Calculated properties

We ran HSE06 ΔSCF on r²SCAN+rVV10 geometries on a surface O atom (bonded to H and 2 Al, and to Ga of the adsorbate; donating 2 H bonds to O; 0.1 Å above the adsorbate-free surface's top heavy atom) beside intact adsorbed GaEt3 on hydroxylated α-Al₂O₃(0001) surface with 15.3 bridging OH groups per nm² (adsorbed at a surface density of 0.73 × 10¹⁴ per cm²) (remark: its lab check passed, but had no case like this) and found that its O 1s binding energy (referenced to the vacuum level of the adsorbate-free surface, calibrated to one measured line) is 535.90 eV and its O 1s binding energy shift relative to the substrate peak is 1.74 eV.
We ran PBEsol ΔSCF on r²SCAN+rVV10 geometries on a surface O atom (bonded to H and Si; donating an H bond to O; 0.8 Å below the adsorbate-free surface's top heavy atom) beside reacted HCOOH (split into CHO2 (on Si) and H (on O)) on dried amorphous SiO2, with strained, exposed Si and 1.4 free OH per nm² (coverage 0.69 per nm²) (remark: its lab check passed, but had no case like this; one small patch, and a learned potential made the glass; the surface is metastable, as it has a lower form; other products may be lower) and found that its O 1s binding energy (referenced to the vacuum level of the adsorbate-free surface, calibrated to one measured line) is 538.04 eV and its O 1s binding energy shift relative to the substrate peak is -0.14 eV.